First-principles data

When a C atom (in C6H16HfN2O; bonded to 3 H and N; one of 2 alike) of the adsorbed product of the step O-Hf(NEtMe)3* + O → O-HfO(NEtMe)2* + NEtMe (earlier: Hf(NEtMe)4 binds at O-H and loses NEtMe as HNEtMe) on SiO2(101) (α-cristobalite, single SiOH: 4.9 nm⁻²) (adsorption density 0.61 nm⁻²) is calculated with PBEsol ΔSCF on r²SCAN+rVV10 geometries (remark: not checked against measurements; the product may have lower forms), the core-level C 1s binding-energy shift (relative to C bonded to 3 H and N in gaseous Hf(NEtMe)4, a mean over 4 such atoms) is 0.58 eV. When a freestanding 0.47-nm-diameter nanowire oriented along the [0001] direction of tantalum disilicide [P6_222, No. 180] (8 atoms/cell, cell formula Ta3Si5, competing magnetic solution, m_max = 0.04 μ_B, Σm_i = 0.11 μ_B) is calculated with DFT-r2SCAN (remark: not checked against measurements; very sensitive to the Fermi level; another spin state competes), the ballistic conductance per cross-sectional area (300 K, current along the wire) is 0.760 ×10¹⁵ S/m².